Computed values

Q: What does GGA-PBEsol give for the (010) facet of BiSbSTe2 (space group Cm) (4.2 Å thin film)?
A: The ionization potential is 4.88 eV.

Task: estimate the PW91 result for a neutral Cu interstitial defect in chalcopyrite AgInSe2 (32-atom supercell, elemental reference states) (remark: doubtful: it includes the strain energy of another functional's geometry).
Answer: defect formation enthalpy ΔH_f 1.40 eV